hybrid DFT (HSE06) gives the C_Si–F complex near the interface between SiO2 and the polar faces of 4H-SiC (depth 5.8 Å in the 4H-SiC, SiO2 on Si-face (0001), interface 1) (remark: one site in one model; a metastable level; this method missed its lab check) a trap energy ET − EV for the +1/0 transition, with EV of 4H-SiC of 1.91 eV and a trap energy ET − EV for the 0/-1 transition, with EV of 4H-SiC of 1.59 eV.